Ba2PbHfO6 [Fm-3m], Sb substituting for Pb, 1 in 4 by SCAN (remark: doubtful: it includes the strain energy of another functional's geometry) -> substitution energy E_sub -1.3 eV
cubic BAs [F-43m], Sn substituting for As, 1 in 27 by optB88-vdW (remark: doubtful: it includes the strain energy of another functional's geometry) -> substitution energy E_sub 2.2 eV
PtHg4 [Im-3m], Ni substituting for Pt, 1 in 5 by DFT (PBE) (remark: doubtful: it includes the strain energy of another functional's geometry) -> substitution energy E_sub 0.7 eV
half-Heusler ScAuSn [F-43m], bismuth-for-tin substitution, 1 in 8 by DFT (PBEsol) -> substitution energy E_sub 0.9 eV